Calculated properties

formula, functional, result
H|Ge1Si1|H with 21×10¹² holes per cm², "VASP (PBE, rigid bands)", Stark shift of the gap 31 meV; gate voltage -1.54 V; capacitance-equivalent thickness 1.68 nm
H|Si4|CH3 at +1% strain with 24.5×10¹² holes per cm², r2SCAN, Stark shift of the gap -47 meV